Computed values

[LDA] tetragonal P42/nmc Hf₀.₅Zr₀.₅O₂ co-doped with V on 12.5% of cation sites and N on 6.25% of anion sites, unstressed, disorder represented by a single Hf₁₄Zr₁₄V₄O₆₀N₄ quasirandom cell (remark: not checked against measurements; the tetragonal cell is distorted, and is tetragonal only on average): shortest pseudocubic lattice parameter = 4.998 angstrom, length of the middle pseudocubic axis = 5.007 angstrom, pseudocubic long-axis length = 5.149 angstrom
[r²SCAN] ZrO₂ in the antipolar Pbca phase with Al substituting on 6.25% of cation sites and O-site vacancies on 1.56% (compensating) plus 1.56% (uncompensated) of O sites, unstressed, disorder represented by a single Zr₃₀Al₂O₆₂ quasirandom cell (remark: not checked against measurements): shortest pseudocubic lattice parameter = 5.035 angstrom, length of the middle pseudocubic axis = 5.082 angstrom, pseudocubic long-axis length = 5.230 angstrom
[GGA-PBEsol] antipolar orthorhombic (Pbca) HfO2 with Al on 6.25% of the cation sites and Ta on 6.25% of the cation sites, stress-free, one quasi-random Hf28Al2Ta2O64 cell (remark: not checked against measurements): shortest pseudocubic lattice parameter = 4.960 angstrom, length of the middle pseudocubic axis = 5.022 angstrom, pseudocubic long-axis length = 5.189 angstrom
[LDA] Hf₀.₅Zr₀.₅O₂ in the tetragonal P42/nmc phase with 18.8% tin substitution on the cation sublattice, unstressed, disorder represented by a single Hf₁₃Zr₁₃Sn₆O₆₄ quasirandom cell (remark: not checked against measurements): shortest pseudocubic lattice parameter = 5.029 angstrom, length of the middle pseudocubic axis = 5.030 angstrom, pseudocubic long-axis length = 5.163 angstrom